According to r2SCAN+rVV10, polar orthorhombic (Pca21) Hf0.5Zr0.5O2 with Gd on 6.25% of the cation sites and compensating vacancies on 1.56% of the O sites ((111) film with εxx = εyy = -2% in the film plane, one quasirandom Hf15Zr15Gd2O63 supercell, monodomain, index 1 for the long axis, index 3 for the polarization direction relative to fluorite) (remark: not checked against measurements) has a piezoelectric constant e33 of -1.92 C/m², a piezoelectric constant e31 of -0.94 C/m², a piezoelectric constant e32 of -1.73 C/m², a piezoelectric constant e15 of -0.11 C/m² and a piezoelectric constant e24 of 0.73 C/m².
According to DD-PBE0 on HSE06 geometries, a H–vacancy defect pair (H_i–Va_N) in wurtzite gallium nitride (charge +1, spin 1/2, about Cs symmetry, nucleus: Ga with 1 H at 1.79 Å and 3 N at 1.90 to 1.91 Å, 3.46 Å from the atom with the most spin) (remark: this charge is never the stable one; the isotropic part lacks core polarization) has an isotropic ⁶⁹Ga hyperfine coupling a of 101 MHz and an axial ⁶⁹Ga hyperfine coupling b (A∥ = a + 2b) of 9.28 MHz.
According to r2SCAN+rVV10, the reaction Y* + 3 F* + 3 HNMe2(g) → Y vacancy + Y(NMe2)3(g) + 3 HF(g) at a top Y atom (originally bonded to 8 F) on YF3(010) (1.66 nm² supercell) (remark: this method missed its lab check on which materials etch) has an overall reaction energy per atom removed of 10.93 eV.
According to rev-vdW-DF2//r2SCAN+rVV10, CF4 adsorbed on the clean m-ZrO2(-111) surface (adsorbed as the whole molecule, 0.75 per square nanometre) (remark: not checked against measurements) has an adsorption energy (negative if bound) of -0.26 eV.
At the r2SCAN level, an O atom (bonded to 3 Ga at 1.86 to 1.94 Å) in amorphous oxide of In and Ga in the atomic ratio 1:2 (defect-free, melt-quenched sample 2) (remark: such values missed their lab check; a learned potential made the glass) shows a quadrupole coupling C_Q of ¹⁷O of 5.26 MHz and a field-gradient asymmetry η of 0.20.
At the HSE06 level, Cu on the Ge site in α-germanium telluride (R3m, No. 160) shows a distance from the Cu atom to its nearest neighbour, Te (charge -1) of 2.54 Å and a displacement of the Cu atom from the lattice site (charge -1) of 1.02 Å.
According to LDA, In-doped wurtzite Al0.83Sc0.17N with In on 4.17% of cation sites (cell and ions relaxed to zero stress, single Al38Sc8In2N48 SQS cell) (remark: the same calculation in r2SCAN+rVV10 missed its lab check) has an optical permittivity perpendicular to c of 5.02 and an optical permittivity along c of 5.27.
At the r2SCAN+rVV10 level, a pseudomorphic Re overlayer on Ti(0001) (1-ML overlayer) (remark: the slab's magnetism may be an artefact) shows a work function of 4.79 eV, a shortest distance from the first layer to substrate Ti of 2.42 Å, a magnitude of the top layer's Hirshfeld spin moment per atom of 0.00 μB and a top layer's d-band centre relative to the Fermi level of -0.29 eV.
According to r2SCAN, the Σ65 (740)[001] symmetric tilt grain boundary in fcc Rh has a shortest Rh-Rh distance of 2.38 Å.
According to r2SCAN+rVV10, the reaction Ru(tmm)(CO)3 → Ru(tmm)(CO)2* + CO (Ru(tmm)(CO)3 = tricarbonyl(trimethylenemethane)ruthenium) at a full inhibitor layer of bis(dimethylamino)dimethylsilane (bound by SiMe2(NMe2)2 + H* → SiC4H12N* + C2H7N; 2.0 per nm²) on amorphous TiO2 with 4.1 OH per nm² (1.46 nm² cell) (remark: one patch of a glass that a learned potential made) has a Bader charge of the reacting O atom at the transition state of -1.10 e, a Bader charge of the reacting Ru atom at the transition state of 0.86 e and a Bader charge of the reacting C atom at the transition state of 1.04 e.
According to rev-vdW-DF2, the loss of one Cl atom from adsorbed RhCl2 to the Al/Rh-terminated RhAl(110) surface, leaving RhCl* and Cl* (remark: this method missed its lab check) has an activation barrier from the adsorbed reactant of 0.35 eV.
According to HSE06, oxygen interstitial (O_i) in a-In-Ga-Zn-O with In:Ga:Zn = 2:3:1 (peroxide-type site, coordination in charge state 0: O_a (Ga 1.89 Å, In 2.37 Å), O_b (Ga 1.94 Å, In 2.20 Å), Fermi level: CBM, reference: ½O2) (remark: a learned potential made the glass; not checked against measurements, and a related check on crystals missed; one site in one model) has a formation energy (charge 0) of 1.03 eV and a formation energy (charge -2) of -0.69 eV.
According to r2SCAN, an O atom (bonded to 3 In; 2.98 Å from the defect) at an O vacancy holding one H (charge -1; as H on metal; the missing O was bonded to 3 In; nearest metals In at 1.8 Å, In at 1.9 Å, In at 2.2 Å, In at 3.5 Å and In at 3.5 Å) in amorphous In2O3 (remark: such values missed their lab check; a learned potential made the glass; it may ionize in a larger cell; metals trap two of the electrons, and in HSE06 such forms are almost never as stable as charge +1) has a quadrupole coupling C_Q of ¹⁷O of 5.38 MHz and a field-gradient asymmetry η of 0.22.
According to r2SCAN + spin-orbit coupling + Boltzmann transport with a constant mean free path, CaPt5 (P6/mmm) (r2SCAN structure) (remark: the same calculation in r2SCAN missed its lab check; the mean Hall coefficient's sign depends on the scattering that is assumed) has an ordinary weak-field Hall coefficient at 295 K (negative if electron-like) (field along a) of -0.001 ×10⁻¹⁰ m³/C, an ordinary weak-field Hall coefficient at 295 K (negative if electron-like) (field along c) of -0.304 ×10⁻¹⁰ m³/C and an ordinary weak-field Hall coefficient at 295 K (negative if electron-like) (averaged over directions) of -0.102 ×10⁻¹⁰ m³/C.
According to r2SCAN+rVV10, Hf(OMe)4 adsorbed on bare Co(0001) (adsorbed as the whole molecule, 0.68 per square nanometre) has a net Bader charge on the adsorbate of -0.16 e, a work function change on adsorption of -0.92 eV and a magnitude of the adsorbate's Hirshfeld spin moment of 0.05 μB.
According to harmonic transition-state theory on rev-vdW-DF2, the elementary step *SiH2OC(CH3)(CHC(CH3)(O)) → *acac + *SiH2 over CoSi2(111) (Si-terminated) (acac: acetylacetonate) (remark: this method missed its lab check on barriers) has a log10 of the forward rate constant in s⁻¹ (200 °C) of 4.5, a log10 of the forward rate constant in s⁻¹ (300 °C) of 6.1, a log10 of the forward rate constant in s⁻¹ (400 °C) of 7.3 and a log10 of the backward rate constant in s⁻¹ (300 °C, per site at unit coverages) of 6.3.
According to rev-vdW-DF2, CH2 on the (10-11) surface of ruthenium has a shortest bond from adsorbate C to surface Ru of 2.06 Å, a shortest bond from adsorbate H to surface Ru of 1.83 Å and a longest C-H bond length within the adsorbate of 1.21 Å.
At the r2SCAN level, Zr diffusion via vacancies in cubic zirconium nitride (Fm-3m, No. 225) (self-diffusion) shows a relaxation volume (in the lowest state) of -3.1 Å³ and a relaxation volume (at the transition state) of 4.1 Å³.
At the r2SCAN+rVV10 level, GaCl3 adsorbed on bare β-Ga2O3(010) (coverage 0.73 per nm², intact) (remark: the surface is metastable, as it has a lower form; at best metastable, as a reacted form is lower in r2SCAN+rVV10) shows a shortest bond from adsorbate Cl to surface Ga of 2.46 Å, a shortest bond from adsorbate Ga to surface O of 1.83 Å and a largest change in Ga-Cl bond length on adsorption of 0.151 Å.
According to r2SCAN+rVV10, In-doped wurtzite Ga0.75Sc0.25N with In on 2.08% of cation sites (cell and ions relaxed to zero stress, single Ga35Sc12InN48 SQS cell) (remark: not checked against measurements) has an electromechanical coupling kt² of 7.1 %.
At the optB88-vdW on rev-vdW-DF2 geometries level, an ordered monolayer of the amine C10H6F17N (R-NH2 → RNH2*, R = 1H,1H,2H,2H-perfluorodecyl) on clean (0001) facet of α-phase Al2O3 (2.04 × 10¹⁴ molecules/cm², 2 per cell) (remark: this kind of calculation missed its lab check; such changes were mostly too negative) shows a change in work function on coating (the step in the vacuum level, with no band bending) of -0.87 eV.
According to r2SCAN, the recoil ejection of Cl from the surface of Cl:Si0.5Ge0.5(100)-2×1 with one terminal Cl on each of the two atoms of every dimer (kick 25° from the outward normal at a random open azimuth to the Cl atom, which has 1 Cl-Ge bond to the surface and is outermost, 1.22 nm² cell at 0 K) has a length of its Cl-Ge bond to the surface (before the kick) of 2.17 Å and a Bader charge of the kicked Cl (before the kick) of -0.51 e.
At the ωB97M-V//ωB97X-D3(BJ) level, the gas-phase dissociation Zr(SH)4⁻ → Zr(SH)3⁻ (rearranged) + SH (remark: not checked against measurements) shows a dissociation energy at 0 K of 2.18 eV.
At the HSE06+rVV10 on r2SCAN+rVV10 geometries level, free-standing pristine monolayer h-BN shows a highest filled level relative to the vacuum of -6.58 eV and a lowest empty level relative to the vacuum of -1.03 eV.